First-principles data

Calculations on GdY3Ti4O12 (Pm) with DFT (r2SCAN) (remark: not the ground state) yield an average volume per atom of 12 Å³ per atom.

Calculations on orthorhombic Mn2Fe3Pt2Ni (Pmm2) with hybrid DFT (HSE06) (remark: not the ground state; doubtful: it relaxed to a cell whose proportions differ from the given one's by over 8%) yield an average volume per atom of 14 Å³ per atom.